Computed values

According to r2SCAN meta-GGA, MoSe2: monolayer MoSe2 with 1 F, 2 Mo, 1 O and 2 H added, structure 701e43 has an energy from the start of -1.20 eV.